Calculated properties

Compound & Space group & System & Functional & Remark & Electron affinity [eV] \\
\hline
Mg1 S1 & #136 & (001) surface plane, slab thickness = 10.2 Å & DFT-HSE06 & - & 2.6 \\
Cl4 Cs2 Mg1 & #139 & (100) surface plane, slab thickness = 10.1 Å & N12-SX & - & 1.1 \\
Zn3S2Se & Cmc21 & (110) surface, 7.6 Å film & r2SCAN+SOC & - & 3.3 \\
Be1 Cd1 Hg1 Te3 & #8 & (010) surface plane, slab thickness = 10.9 Å & r2SCAN-L & - & 3.7 \\
1T-HfS2 & #164 & ultrathin sheet, N = 2 layers & rev-vdW-DF2 & - & 5.4 \\
F5 Ni1 Y1 & #15 & (110) surface plane, slab thickness = 10.1 Å & r2SCAN+rVV10 & not the ground state & 5.2 \\
F6 In2 Zr1 & #12 & (010) surface plane, slab thickness = 11.6 Å & DFT-r2SCAN & - & 3.4 \\
Rb2AgBiCl6 & I4/m & (100) surface, 3.7 Å film & DFT-PBEsol & - & 5.3 \\
Sc2PtSn & P21/m & (010) surface, 4.4 Å film & DFT-HSE06 & - & 3.7 \\
CuGaSTe & Cc & (010) surface, 12.0 Å film & DFT-r2SCAN & - & 3.7 \\
Pb3 S3 Se2 Sn2 & #107 & (110) surface plane, slab thickness = 8.9 Å & GAM & - & 3.3 \\
Cl2 I2 Mg1 Rb2 & #139 & (100) surface plane, slab thickness = 7.6 Å & mBEEF & - & 2.0 \\
F6 O1 Sn4 & #19 & (001) surface plane, slab thickness = 8.0 Å & HISS+SOC & - & 1.8 \\
KPdH & Cmcm & (100) surface, 13.6 Å film & vdW-DF2 & - & 3.2 \\
In2 S1 Se1 & #31 & (110) surface plane, slab thickness = 7.6 Å & vdW-DF3-opt1 & - & 5.0 \\
Cs1 Cu5 Se3 & #51 & (100) surface plane, slab thickness = 5.0 Å & DFT-HSE06 & - & 3.3 \\
S4 Te1 Zn5 & #82 & (100) surface plane, slab thickness = 8.7 Å & DFT-HSE06 & - & 3.6 \\
La1 Ru1 Sn1 & #12 & (001) surface plane, slab thickness = 5.0 Å & DFT-HSE06 & doubtful & 2.6 \\
Ba1 In2 Te4 & #125 & (101) surface plane, slab thickness = 8.1 Å & r2SCAN+D4 & - & 4.0 \\
S1 Te1 W1 & - & neutral tellurium vacancy defect (v_{Te}) in a sheet, supercell of 48 atoms & DFT-HSE06 & doubtful & 4.7 \\
CsScS2 & R3m & (11-20) surface, 5.7 Å film & MGGAC & - & 2.0 \\
Cd3ZnS3Te & Cm & (010) surface, 6.2 Å film & DFT-HSE06 & - & 3.5 \\
Bi1 In1 O3 & #62 & (001) surface plane, slab thickness = 5.6 Å & DFT-r2SCAN & - & 2.8 \\
Ga3 In2 P1 Sb4 & #160 & (11-20) surface plane, slab thickness = 6.5 Å & rev-vdW-DF2 & - & 4.6 \\